At the HSE06 on r²SCAN geometries level, an O atom (bonded to 3 In and 1 Zn; 3.19 Å from the defect) at interstitial H (charge +1; as a hydroxyl; nearest metals In at 2.8 Å, In at 2.8 Å, Ga at 2.8 Å, In at 2.9 Å and Ga at 2.9 Å) in low-density a-InGaZnO$_{4}$ model with ρ = 4.75 g·cm⁻³ (remark: such values missed their lab check; a learned potential made the glass) shows a ¹⁷O quadrupolar coupling constant C_Q of 2.52 MHz.